Simulation summary

Crystal & Symmetry & System & Method & Remark & Result \\
\hline
Au2PdSn & R3m & on the lattice of Au2CuSn & HSE03 & - & computed E$_g$ 0.00 eV \\
MgCd$_2$Se$_3$ & No. 36 & - & DFT-PBEsol & doubtful & average ε$_∞$ 6.336; directionally averaged long-wavelength refractive index 2.517 \\
Al$_7$Sb & No. 187 & - & DFT-r2SCAN & - & enthalpy of formation 0.18 eV atom⁻¹ \\
L10 NiFe & P4/mmm & +1.5% biaxial strain in the (110) plane & SevenNet-l3i5 (machine-learned potential) & without LO-TO splitting & highest optical phonon frequency at Γ 226 cm-1 \\